DFT results

GeCl4 adsorbed on Si0.5Ge0.5(100)-(2×1), with one H on each dimer atom (1.22 nm² cell) was studied in transition-state theory on HSE06-D3(BJ)//r2SCAN+rVV10 (remark: not checked against measurements; one random arrangement of the alloy), where its log10 of the rate constant for non-dissociative desorption in s⁻¹ at 150 °C equals 10.9, its log10 of the rate constant for non-dissociative desorption in s⁻¹ at 250 °C equals 11.9, its log10 of the rate constant for non-dissociative desorption in s⁻¹ at 350 °C equals 12.5 and its log10 of the rate constant for non-dissociative desorption in s⁻¹ at 450 °C equals 12.9.

Hydridodimethylaluminium adsorbed on a full inhibitor layer of butanethiol (bound by BuSH → C4H9S* + ½ H2; 5.6 per nm²) on bare TiN(100) (1.78 nm² cell) was studied in transition-state theory on r2SCAN+rVV10 (remark: not checked against measurements; its electronic state is in doubt; the reference layer relaxed to a lower form; with estimated vibrations), where its log10 of the rate constant for non-dissociative desorption in s⁻¹ at 150 °C equals 12.7.

Within transition-state theory on rev-vdW-DF2//r2SCAN+rVV10, tricarbonyl(trimethylenemethane)ruthenium adsorbed on a full inhibitor layer of FC6H4NH2 (bound by FC6H4NH2 → C6H5NF* + ½ H2; 2.5 per nm²) on bare Ru(0001) (1.57 nm² cell) (remark: not checked against measurements; with estimated vibrations) is found to have a log10 of the rate constant for non-dissociative desorption in s⁻¹ at 150 °C of 12.2.

HfCl4 adsorbed on a full inhibitor layer of octylphosphonic acid (bound by OctPO3H2 + OH* → PC8H18O3* + H2O; 4.1 per nm²) on non-crystalline SiO2 with 4.1 surface OH groups per square nanometer (1.45 nm² cell) was studied in transition-state theory on rev-vdW-DF2//r2SCAN+rVV10 (remark: not checked against measurements; one patch of a glass that a learned potential made; the slab has a lower form; with estimated vibrations), where its log10 of the rate constant for non-dissociative desorption in s⁻¹ at 150 °C equals 12.7.

Within transition-state theory on r2SCAN+rVV10, tetrakis(dimethylamido)hafnium adsorbed on chlorinated monoclinic HfO2(-111), with 2.3 terminal Cl and 6.9 bridging Cl per nm² (1.31 nm² cell) (remark: not checked against measurements; includes the strain of a crowded layer) is found to have a log10 of the rate constant for non-dissociative desorption in s⁻¹ at 150 °C of 11.9.

Bis(ethylcyclopentadienyl)ruthenium adsorbed on a full inhibitor layer of butanethiol (bound by BuSH → C4H9S* + ½ H2; 5.9 per nm²) on Cu(100) (clean surface) (1.01 nm² cell) was studied in transition-state theory on rev-vdW-DF2//r2SCAN+rVV10 (remark: not checked against measurements; crowded by its periodic images; with estimated vibrations), where its log10 of the rate constant for non-dissociative desorption in s⁻¹ at 150 °C equals 11.9.

ZrCl4 adsorbed on a full inhibitor layer of butanethiol (bound by BuSH → C4H9S* + ½ H2; 6.1 per nm²) on W(110) (clean surface) (1.48 nm² cell) was studied in transition-state theory on optB88-vdW//r2SCAN+rVV10 (remark: not checked against measurements; with estimated vibrations), where its log10 of the rate constant for non-dissociative desorption in s⁻¹ at 150 °C equals 11.7 and its log10 of the rate constant for non-dissociative desorption in s⁻¹ at 250 °C equals 12.6.

H2 adsorbed on a full inhibitor layer of bis(dimethylamino)dimethylsilane (bound by SiMe2(NMe2)2 + H* → SiC4H12N* + C2H7N; 2.8 per nm²) on wurtzite CoO(0001) with 5.7 bridging OH per nm² (a model of cobalt's native oxide) (1.40 nm² cell) was studied in transition-state theory on rev-vdW-DF2//r2SCAN+rVV10 (remark: r2SCAN+rVV10 missed its lab check on layers' densities and losses; this method nearly closes the oxide's gap), where its log10 of the rate constant for non-dissociative desorption in s⁻¹ at 150 °C equals 11.9, its log10 of the rate constant for non-dissociative desorption in s⁻¹ at 250 °C equals 11.9, its log10 of the rate constant for non-dissociative desorption in s⁻¹ at 350 °C equals 11.8 and its log10 of the rate constant for non-dissociative desorption in s⁻¹ at 450 °C equals 11.8.

HfCl4 adsorbed on Cl/NH-terminated β-Si3N4(0001) (6.0 Cl nm⁻², 6.0 NH nm⁻²) (1.50 nm² cell) was studied in transition-state theory on ωB97M-V//r2SCAN+rVV10 (remark: not checked against measurements), where its log10 of the rate constant for non-dissociative desorption in s⁻¹ at 150 °C equals 12.9.

H2 adsorbed on amorphous WO3 with 4.1 OH per nm² (a model of tungsten's native oxide), carrying the product of O-H* + Mo(MeCp)(CO)2(NO) → O-Mo(CO)2(NO)* + MeCpH (1.46 nm² cell) was studied in transition-state theory on HSE06-D3(BJ)//r2SCAN+rVV10 (remark: not checked against measurements; includes a rearrangement of the surface; one patch of a glass that a learned potential made; the precursor's own reaction is doubtful), where its log10 of the rate constant for non-dissociative desorption in s⁻¹ at 150 °C equals 11.5, its log10 of the rate constant for non-dissociative desorption in s⁻¹ at 250 °C equals 12.2, its log10 of the rate constant for non-dissociative desorption in s⁻¹ at 350 °C equals 12.7 and its log10 of the rate constant for non-dissociative desorption in s⁻¹ at 450 °C equals 13.0.

Tetrakis(dimethylamido)hafnium adsorbed on a full inhibitor layer of (dimethylamino)trimethylsilane (bound by SiMe3(NMe2) + H* → SiC3H9* + C2H7N; 3.4 per nm²) on Si(100)-(2×1):OH,H (one pair per dimer, OH confined to one side of the dimer row) (1.18 nm² cell) was studied in transition-state theory on ωB97M-V//r2SCAN+rVV10 (remark: not checked against measurements; with estimated vibrations), where its log10 of the rate constant for non-dissociative desorption in s⁻¹ at 150 °C equals 12.5.

Within transition-state theory on r2SCAN+rVV10, tetrakis(dimethylamido)hafnium adsorbed on a full inhibitor layer of butanethiol (bound by BuSH → C4H9S* + ½ H2; 5.0 per nm²) on Mo(110) with a (2×1) overlayer of 0.5 ML O in threefold hollow sites (1.82 nm² cell) (remark: not checked against measurements; with estimated vibrations) is found to have a log10 of the rate constant for non-dissociative desorption in s⁻¹ at 150 °C of 11.9.

WOCl4 adsorbed on a full inhibitor layer of aniline (bound by aniline + OH* → C6H6N* + H2O; 4.5 per nm²) on non-crystalline Al2O3 with 7.2 surface OH groups per square nanometer (1.11 nm² cell) was studied in transition-state theory on optB88-vdW//r2SCAN+rVV10 (remark: not checked against measurements; one patch of a glass that a learned potential made; the slab has a lower form; with estimated vibrations), where its log10 of the rate constant for non-dissociative desorption in s⁻¹ at 250 °C equals 11.5 and its log10 of the rate constant for non-dissociative desorption in s⁻¹ at 400 °C equals 12.7.